Calculated properties

| Compound | Symmetry | Theory | Result |
|---|---|---|---|
| Fe2(TeO3)3 | P63/m | r²SCAN | density 4.95 g/cm³; energy above competing phases 30 meV/atom; cohesive energy 4.23 eV/atom |
| Ni9O14 | C2 | r2SCAN+U | density 5.34 g/cm³; energy above competing phases 87 meV/atom |
| SrY8Si9 | Cmcm | DFT-LDA | density 4.60 g/cm³; energy above competing phases 10 meV/atom; states at Fermi level 0.51 per eV per atom |
| Ta11CrGe24 | C222 | GGA-PBEsol | density 11.15 g/cm³; energy above competing phases 16 meV/atom; states at Fermi level 0.39 per eV per atom |
| CoNiB2 | P21/m | r²SCAN | density 7.46 g/cm³; energy above competing phases 11 meV/atom; cohesive energy 5.67 eV/atom; states at Fermi level 0.47 per eV per atom |
| Li2Y3Au3 | P63/mcm | r²SCAN | density 8.14 g/cm³; energy above competing phases 34 meV/atom; cohesive energy 3.92 eV/atom; states at Fermi level 0.75 per eV per atom |
| SmWN3 | Pna21 | r²SCAN | density 10.06 g/cm³; energy above competing phases -62 meV/atom |
| Ta2SbO6F3 | C2 | r²SCAN | density 6.15 g/cm³; energy above competing phases 23 meV/atom; cohesive energy 5.94 eV/atom |